First-principles data

KNa2VO4 in I-42m, #121, Hg_Na center, on 1 of 8 sublattice sites by r²SCAN -> length of lattice vector a 5.777 Å, c-axis lattice parameter 7.328 Å, average distance from the impurity site to the 4 nearest atoms 2.490 Å, change in average atomic volume 2.457 %
Pd14AuBi in P4/mmm by r²SCAN -> length of lattice vector a 5.614 Å, c-axis lattice parameter 7.912 Å
zincblende MgSe, Si_Mg center, 12.5% Si doping by HSE -> length of lattice vector a 5.987 Å, average distance from the impurity site to the 4 nearest atoms 2.648 Å, change in average atomic volume 1.716 %
RuSi4P4 in P1, #1, Te_P center (site 4 of 4), on 1 of 24 sublattice sites by r²SCAN -> length of lattice vector a 4.968 Å, unit cell dimension b 5.674 Å, c-axis lattice parameter 6.208 Å, average distance from the impurity site to the 4 nearest atoms 2.585 Å, change in average atomic volume 1.183 %